Simulation summary

According to r²SCAN, NiPdIn$_2$ (Fm$\bar{3}$m) has an electronic DOS at the Fermi energy of 0.37 per eV per atom.

At the r2SCAN shifted to the HSE06 gap level, Gd$_3$YV$_4$O$_{16}$ (C222) shows a n(0) of 2.04, a high-frequency dielectric constant of 4.17, an index of refraction n for 589 nm light of 2.09, a long-wavelength refractive-index anisotropy of 0.163, a Δn at 589 nm of 0.177 and an Abbe number (ν$_d$) of 28.

According to r²SCAN, CoRhPt$_2$ (P4mm) has a ratio of absorption cross-section to particle volume for a small sphere suspended in water at wavelengths of 400 to 700 nm of 12 μm²/μm³ and a ratio of absorption cross-section to particle volume for a small sphere suspended in water at wavelengths of 700 to 1350 nm of 2.3 μm²/μm³.

According to r2SCAN+rVV10, CoNbTe2 (Cmce) has a V$_{zz}$(Co) of -4.61 ×10²¹ V/m², an asymmetry parameter η of the Co EFG tensor of 0.99, a size of the Co NMR quadrupolar coupling C$_Q$ of 46.9 MHz, a position of the highest-frequency peak in the cobalt NQR spectrum of 8.97 MHz, a V$_{zz}$(Nb) of 8.59 ×10²¹ V/m² and an asymmetry parameter η of the Nb EFG tensor of 0.22.